Calculated properties

tungstenite (WS2) (space group #194), magnesium-for-tungsten substitution (Mg_W), substituted fraction x = 1/8
functional: r2SCAN+D3(BJ)
remark: doubtful
net spin moment of the cell: 0.312 μB
largest spin moment on one atom: 0.065 μB